Computed values

With RPBE, we obtain for a two-dimensional crystal of molybdenum diselenide (MoSe2) (-1% biaxial strain in its plane) a wavenumber of the lowest-lying optical phonon at the Brillouin zone centre (negative if imaginary) of 153.5 1/cm.
With r2SCAN, we obtain for the rubidium indium manganese fluoride RbInMn2F10 (space group Pmma) a magnetization M of 0.6 μ_B/atom.
With PBE0, we obtain for scandium aluminate (ScAlO3) (space group R32) a computed minimum direct band gap of 7.095 eV.
Calculations on C1 In2 S1 (space group P3m1) with PET-OMat-S (machine-learned potential) yield a bulk elastic modulus of 62 GPa.
Calculations on the magnesium zinc oxide MgZn2O3 (space group Imm2) with PBE+D3 yield a cell volume per atom of 12 Å³ per atom.
With PBEsol, we obtain for a sheet of Sb2SeTe2 (+1.5% uniaxial strain along a shortest lattice vector, other dimensions held) (remark: doubtful) an electron affinity of 4.3 eV.
Calculations on the yttrium aluminum nitride YAl3N4 (space group Pm-3m) (on the lattice of YSc3N4) with HSE06 yield a computed minimum direct band gap of 1.402 eV.
Calculations on the silver copper oxide AgCu3O2 (space group R-3m) with MACE-MPA-0+D3(BJ) (machine-learned potential) yield a bulk elastic modulus of 91 GPa.
With LAK, we obtain for As3 Hg6 P1 (space group R-3m) a DOS at EF of 0.393 states/eV per atom.
Calculations on the zirconium vanadium nitride ZrV2N3 (space group P-3m1) with PET-OMAD-S (machine-learned potential) yield a cell volume per atom of 10 Å³ per atom.
Calculations on tetragonal BaTiO3 (space group P4mm) (-2.4% uniaxial strain along [110]) with HSEsol yield a computed bandgap energy of 3.2 eV. In experiments on BaTiO3 (P4mm), the band gap is 3.2 eV (undoped).
With PBEsol, we obtain for Ge1 Si2 (space group P-3m1) (+2% biaxial strain in the (0001) plane, other dimensions held) a wavenumber of the lowest-lying optical phonon at the Brillouin zone centre (negative if imaginary) of 67.32 1/cm.
With optB88-vdW, we obtain for the tantalum tungsten nitride TaW5N6 (space group Pm) a computed bandgap energy of 0.0 eV.
With revPBE, we obtain for RuCoNi2Si8 (space group P2/m) an average DOS within approximately ±0.4 eV of the Fermi level of 0.253 states/eV per atom.
With PBE, we obtain for cubic perovskite barium zirconate a wavenumber of the lowest-lying optical phonon at the Brillouin zone centre (negative if imaginary) of 97.57 1/cm and an average electronic part of the relative permittivity of 4.875. Measurements on it find an electronic permittivity of 4.
Calculations on PtGa4 (space group Fmmm) with PET-OMat-S (machine-learned potential) (remark: doubtful: it relaxed to a cell whose proportions differ from the given one's by over 8%) yield a cell volume per atom of 20 Å³ per atom.
Calculations on the potassium gadolinium chromium oxide KGdCr2O6 (space group P4/mmm) with PET-OMat-S (machine-learned potential) yield a bulk elastic modulus of 155 GPa.
With PBE, we obtain for 18R-ZnS (space group R3m) (started as R3m (form 1)) a lattice parameter a of 3.849 Å, a unit-cell parameter c of 56.64 Å, a ρ_calc of 4.007 g/cm³, a mean nearest-neighbour (NN) spacing of 2.358 Å and a minimum nearest-neighbour distance for Zn of 2.357 Å. Measurements on it find a = 3.82, c = 65.52 Å (21R, hexagonal axes). Measurements on ZnS (hexagonal, P63mc) find a density of 4.09 g/cm³.
Calculations on C1 Si3 (space group P3m1) (+2.4% biaxial strain in the (0001) plane) with PBEsol yield an average DOS within approximately ±0.2 eV of the Fermi level of 0.098 states/eV per atom.
With PET-OMat-S (machine-learned potential), we obtain for the molybdenum ruthenium silicide MoRuSi (space group P-62m) a formation energy of -0.3 eV/atom.
Calculations on Li3 Se2 Ta1 Te2 (space group F-43m) with r2SCAN (remark: doubtful: it includes the strain energy of another functional's geometry) yield an energy difference ΔE with respect to the Cmm2 ordered configuration of 3.278 meV per atom.
With PBE+rVV10L, we obtain for the Co-Ni-Al compound CoNi2Al3 (space group P4/mmm) (+4.5% shear strain between [100] and [001]) an average DOS within approximately ±0.2 eV of the Fermi level of 0.499 states/eV per atom, an energy difference ΔE with respect to the unstrained lattice of 9.783 meV per atom and a tangential stress of 5.833 GPa.
With PBE+D3(BJ), we obtain for Mo1 Se2 Te2 W1 (space group P3m1) (+2.25% biaxial strain in the (0001) plane) (remark: doubtful) an average electronic part of the relative permittivity of 15.98 and an orientationally averaged refractive index in the long-wavelength limit of 3.998.
With PBE+D3(BJ), we obtain for copper peroxide (CuO2) (space group Cmcm) an average DOS within approximately ±0.2 eV of the Fermi level of 0.968 states/eV per atom.